DFT results

1. Ta5Nb3 (P4/mmm), (110) surface, 11.6 Å film: BEEF-vdW vacuum work function 4.82 eV
2. tetragonal CoNiCu3Al5 (110) (P4mm), 8.2 Å slab: LDA (remark: doubtful) vacuum work function 4.86 eV
3. BaYAg2 (P4/mmm), (110) surface, 10.6 Å film: MS-PBEl vacuum work function 2.51 eV
4. hexagonal HfPtGe (10-10) (P-62m), 5.8 Å slab: r2SCAN+SOC vacuum work function 4.03 eV
5. orthorhombic YB2C (010) (Pbam), 10.2 Å slab: optB86b-vdW vacuum work function 3.43 eV
6. tetragonal SnGe4C (100) (I-4m2), slab thickness 7.6 Å, H-passivated: LDA vacuum work function 4.04 eV
7. ordered Sn0.5Ge0.5Se2, Sb on the Sn site (Sb_Sn) in a sheet, 25% Sb doping: PBEsol vacuum work function 5.43 eV
8. tetragonal Ti2IrSi2 (100) (P4/mbm), 6.1 Å slab: r2SCAN vacuum work function 4.33 eV
9. HoFe2B2 (I4/mmm), (100) surface, 3.6 Å film: PBEsol+SOC vacuum work function 3.05 eV
10. Co2Pt, (001) film, thickness ≈ 11 Å: PBEsol vacuum work function 5.15 eV
11. monoclinic MoVSe2Te2 (Pm), sheet, 3-layer stack: r2SCAN+rVV10 (remark: doubtful) vacuum work function 5.68 eV
12. trigonal Zr2O (11-20) (P-3m1), 6.5 Å slab: HSE06 vacuum work function 2.79 eV